{"compound": "Co2Rh7", "space_group": "P-31m", "method": "HSE06", "remark": "not the ground state", "D(E) averaged from about 0.2 eV below to about 0.2 eV above EF [states/eV per atom]": 0.697, "near-EF spin polarization [%]": -16.40, "maximum atom-resolved spin moment [μ_B]": 2.421}
{"compound": "CoIr2Zn(100) surface", "space_group": "I-4m2", "system": "3.7 Å film", "method": "HSE06", "D(E) averaged from about 0.2 eV below to about 0.2 eV above EF [states/eV per atom]": 0.294, "near-EF spin polarization [%]": 23.35, "maximum atom-resolved spin moment [μ_B]": 2.253}
{"compound": "IrScY(001) surface", "space_group": "Pnma", "system": "12.8 Å film", "method": "r²SCAN", "D(E) averaged from about 0.2 eV below to about 0.2 eV above EF [states/eV per atom]": 0.884}
{"compound": "Ca2Ga2Mg2Sr(11-20) surface", "space_group": "R-3m", "system": "9.7 Å film", "method": "PBEsol", "D(E) averaged from about 0.2 eV below to about 0.2 eV above EF [states/eV per atom]": 0.604}
{"compound": "Hf2Rh2Au", "space_group": "P4/mbm", "system": "(101) surface, 10.3 Å film", "method": "BEEF-vdW", "remark": "doubtful", "D(E) averaged from about 0.2 eV below to about 0.2 eV above EF [states/eV per atom]": 0.647}
{"compound": "Co4Ni5(001) surface", "space_group": "I4/mmm", "system": "5.2 Å film", "method": "HISS", "remark": "doubtful: the run may have ended in a false, metastable or unconverged electronic or spin state", "D(E) averaged from about 0.2 eV below to about 0.2 eV above EF [states/eV per atom]": 0.179, "near-EF spin polarization [%]": 45.98, "maximum atom-resolved spin moment [μ_B]": 2.365}
{"compound": "Co7V3(100) surface", "space_group": "C2/m", "system": "12.4 Å film", "method": "EV93", "remark": "doubtful", "D(E) averaged from about 0.2 eV below to about 0.2 eV above EF [states/eV per atom]": 0.760, "near-EF spin polarization [%]": -43.92, "maximum atom-resolved spin moment [μ_B]": 1.453}
{"compound": "N3RuTa2(10-10) surface", "space_group": "P-62m", "system": "17.7 Å film", "method": "r²SCAN+SOC", "D(E) averaged from about 0.2 eV below to about 0.2 eV above EF [states/eV per atom]": 0.503}